Simulation summary

At the transition-state theory on rev-vdW-DF2//r²SCAN+rVV10 level, the reaction OH* + EtOH → OEt* + H2O (EtOH = ethanol) on β-Si3N4(0001) with 6.0 OH and 6.0 NH per nm² (1.50 nm² cell, gas at 10 Pa) (remark: this method missed its lab check on sticking probabilities; the slab has a lower form) shows a log10(r_net / s⁻¹) per site at 150 °C, competing reactions neglected of -16.5, a log10(r_net / s⁻¹) per site at 250 °C, competing reactions neglected of -13.5, a log10(r_net / s⁻¹) per site at 350 °C, competing reactions neglected of -11.4 and a log10(r_net / s⁻¹) per site at 450 °C, competing reactions neglected of -9.8.
According to transition-state theory on r²SCAN+rVV10, the reaction [C11H19O2]* + Hf(NMe2)4 → NMe2* + [C11H19O2]Hf(NMe2)3* (Hf(NMe2)4 = tetrakis(dimethylamido)hafnium) at a full inhibitor layer of 2,2,6,6-tetramethyl-3,5-heptanedione (enol) (bound by Hthd → C11H19O2* + ½ H2; 1.3 per nm²) on pristine Cu(111) (surface cell area 1.48 nm², p = 10 Pa) (remark: not checked against measurements; a product has no bond to the surface, and might desorb; an unconfirmed saddle; the product can fall back, so it assumes a further step that takes 1 s; with estimated vibrations) has a log10(r_net / s⁻¹) per site at 150 °C, competing reactions neglected of 4.0, a log10(r_net / s⁻¹) per site at 250 °C, competing reactions neglected of 0.1 and a log10(r_net / s⁻¹) per site at 350 °C, competing reactions neglected of -2.8.
At the transition-state theory on rev-vdW-DF2//r²SCAN+rVV10 level, the reaction Hf(NMe2)4 → Hf(NMe2)3* + NMe2* (Hf(NMe2)4 = tetrakis(dimethylamido)hafnium) at a full inhibitor layer of diethyl sulfide (bound by Et2S → C2H5S* + C2H5*; 2.5 per nm²) on bare Ru(0001) (1.57 nm² cell, gas at 10 Pa) (remark: not checked against measurements; a product has no bond to the surface, and might desorb; an unconfirmed saddle; includes a rearrangement of the surface; the inhibitors move aside, over an unknown barrier; the product can fall back, so it assumes a further step that takes 1 s; with estimated vibrations) shows a log10(r_net / s⁻¹) per site at 150 °C, competing reactions neglected of -20.6, a log10(r_net / s⁻¹) per site at 250 °C, competing reactions neglected of -20.5 and a log10(r_net / s⁻¹) per site at 350 °C, competing reactions neglected of -20.4.
At the transition-state theory on HSE06-D3(BJ)//r²SCAN+rVV10 level, the reaction Hf(NMe2)4 → HfC8H24N4(H)* (in which the surface's O-H bond parts, with what it took from the surface in brackets; Hf(NMe2)4 = tetrakis(dimethylamido)hafnium) at a full inhibitor layer of ethanol (bound by EtOH + OH* → C2H5O* + H2O; 5.9 per nm²), less one molecule per cell, on amorphous HfO2 surface with an OH density of 6.7 nm⁻² (surface cell area 1.19 nm², p = 10 Pa) (remark: not checked against measurements; a product has no bond to the surface, and might desorb; one patch of a glass that a learned potential made; the product can fall back, so it assumes a further step that takes 1 s; with estimated vibrations) shows a log10(r_net / s⁻¹) per site at 150 °C, competing reactions neglected of -20.2, a log10(r_net / s⁻¹) per site at 250 °C, competing reactions neglected of -20.3 and a log10(r_net / s⁻¹) per site at 350 °C, competing reactions neglected of -20.4.
According to transition-state theory on rev-vdW-DF2//r²SCAN+rVV10, the reaction AlMe3 → AlC2H6* + CH3* (AlMe3 = trimethylaluminium) on amorphous SiO2 surface with an OH density of 4.1 nm⁻² (surface cell area 1.45 nm², p = 10 Pa) (remark: this method missed its lab check on sticking probabilities; one patch of a glass that a learned potential made; the slab has a lower form; with estimated vibrations) has a log10(r_net / s⁻¹) per site at 150 °C, competing reactions neglected of -22.3, a log10(r_net / s⁻¹) per site at 250 °C, competing reactions neglected of -18.2, a log10(r_net / s⁻¹) per site at 350 °C, competing reactions neglected of -15.5 and a log10(r_net / s⁻¹) per site at 450 °C, competing reactions neglected of -13.4.
According to transition-state theory on rev-vdW-DF2//r²SCAN+rVV10, the reaction [CH3S]* + MoCl5 → Cl* + [CH3S]MoCl4* at a full inhibitor layer of methanethiol (bound by MeSH → CH3S* + ½ H2; 8.1 per nm²) on pristine W(110) (surface cell area 1.48 nm², p = 10 Pa) (remark: not checked against measurements; a lower path may exist; a product has no bond to the surface, and might desorb; each molecule is taken to wait as the bound ion; from a constrained structure, not a true saddle; the adsorbed precursor is ionized, so this holds only at about one per cell; with estimated vibrations) has a log10(r_net / s⁻¹) per site at 250 °C, competing reactions neglected of -14.8, a log10(r_net / s⁻¹) per site at 400 °C, competing reactions neglected of -9.2 and a log10(r_net / s⁻¹) per site at 550 °C, competing reactions neglected of -7.6.
According to transition-state theory on rev-vdW-DF2//r²SCAN+rVV10, the reaction BuCN → C5H8N* + H* (by C-H scission; BuCN = pentanenitrile) on pristine Mo(110) (surface cell area 1.12 nm², p = 10 Pa) (remark: this method missed its lab check on sticking probabilities; assumes that the H is carried off) has a log10(r_net / s⁻¹) per site at 150 °C, competing reactions neglected of 4.3, a log10(r_net / s⁻¹) per site at 250 °C, competing reactions neglected of 4.4, a log10(r_net / s⁻¹) per site at 350 °C, competing reactions neglected of 4.4 and a log10(r_net / s⁻¹) per site at 450 °C, competing reactions neglected of 4.3.
At the transition-state theory on r²SCAN+rVV10 level, the reaction MoO2Br2 → MoO2Br* + Br* at a full inhibitor layer of bis(dimethylamino)dimethylsilane (bound by SiMe2(NMe2)2 → SiC4H12N* + C2H6N*; 1.1 per nm²) on bare TiN(100) (1.78 nm² cell, gas at 10 Pa) (remark: not checked against measurements; from a constrained structure, not a true saddle; the product can fall back, so it assumes a further step that takes 1 s; with estimated vibrations) shows a log10(r_net / s⁻¹) per site at 250 °C, competing reactions neglected of 2.6, a log10(r_net / s⁻¹) per site at 400 °C, competing reactions neglected of 2.3 and a log10(r_net / s⁻¹) per site at 550 °C, competing reactions neglected of 2.1.
At the transition-state theory on ωB97M-V//r²SCAN+rVV10 level, the reaction MoF6 → MoF5* + F* on amorphous TiO2 surface with an OH density of 4.1 nm⁻² (surface cell area 1.46 nm², p = 10 Pa) (remark: r2SCAN+rVV10 missed its lab check on sticking probabilities; a lower path may exist; one patch of a glass that a learned potential made; the product can fall back, so it assumes a further step that takes 1 s) shows a log10(r_net / s⁻¹) per site at 150 °C, competing reactions neglected of 2.3, a log10(r_net / s⁻¹) per site at 250 °C, competing reactions neglected of -0.5, a log10(r_net / s⁻¹) per site at 350 °C, competing reactions neglected of -2.4 and a log10(r_net / s⁻¹) per site at 450 °C, competing reactions neglected of -3.8.
At the transition-state theory on ωB97M-V//r²SCAN+rVV10 level, the reaction tBuCOOH → O2CtBu* + H* (by O-H scission; tBuCOOH = pivalic acid) on amorphous Al2O3 surface with an OH density of 7.2 nm⁻² (surface cell area 1.11 nm², p = 10 Pa) (remark: r2SCAN+rVV10 missed its lab check on sticking probabilities; includes a surface proton's move; one patch of a glass that a learned potential made; the product can fall back, so it assumes a further step that takes 1 s; the slab has a lower form; with estimated vibrations) shows a log10(r_net / s⁻¹) per site at 150 °C, competing reactions neglected of 1.5, a log10(r_net / s⁻¹) per site at 250 °C, competing reactions neglected of 1.1, a log10(r_net / s⁻¹) per site at 350 °C, competing reactions neglected of -1.0 and a log10(r_net / s⁻¹) per site at 450 °C, competing reactions neglected of -2.8.
At the transition-state theory on r²SCAN+rVV10 level, the reaction OH* + BuSH → SBu* + H2O (BuSH = butanethiol) on hydroxylated wz-ZnO(0001) slab with a bridging OH surface density of 5.6 nm⁻² (surface cell area 1.08 nm², p = 10 Pa) (remark: this method missed its lab check on sticking probabilities; an upper limit; includes a rearrangement of the surface; no saddle was found; the polar slab has an unscreened field; with estimated vibrations) shows a log10(r_net / s⁻¹) per site at 150 °C, competing reactions neglected of 4.4, a log10(r_net / s⁻¹) per site at 250 °C, competing reactions neglected of 4.4, a log10(r_net / s⁻¹) per site at 350 °C, competing reactions neglected of 4.3 and a log10(r_net / s⁻¹) per site at 450 °C, competing reactions neglected of 4.3.
At the transition-state theory on rev-vdW-DF2//r²SCAN+rVV10 level, the reaction MoCl5 → MoCl4* + Cl* at a full inhibitor layer of acetylacetone (enol) (bound by Hacac → C5H7O2* + ½ H2; 2.4 per nm²), less one molecule per cell, on pristine Pt(111) (surface cell area 1.67 nm², p = 10 Pa) (remark: not checked against measurements; its electronic state is in doubt; the product can fall back, so it assumes a further step that takes 1 s; with estimated vibrations) shows a log10(r_net / s⁻¹) per site at 250 °C, competing reactions neglected of -0.4, a log10(r_net / s⁻¹) per site at 400 °C, competing reactions neglected of -0.1 and a log10(r_net / s⁻¹) per site at 550 °C, competing reactions neglected of -0.5.
At the transition-state theory on optB88-vdW//r²SCAN+rVV10 level, the reaction O-H* + Ru(chd)(CO)3 → O-Ru(CO)3(chd·H)* (Ru(chd)(CO)3 = tricarbonyl(1,3-cyclohexadiene)ruthenium) on Cu2O(100) with 5.6 bridging OH/nm² (model of native copper oxide) (surface cell area 1.43 nm², p = 10 Pa) (remark: r2SCAN+rVV10 missed its lab check on sticking probabilities; a lower path may exist; the product can fall back, so it assumes a further step that takes 1 s; with estimated vibrations) shows a log10(r_net / s⁻¹) per site at 150 °C, competing reactions neglected of -13.4, a log10(r_net / s⁻¹) per site at 250 °C, competing reactions neglected of -13.7, a log10(r_net / s⁻¹) per site at 350 °C, competing reactions neglected of -13.9 and a log10(r_net / s⁻¹) per site at 450 °C, competing reactions neglected of -14.0.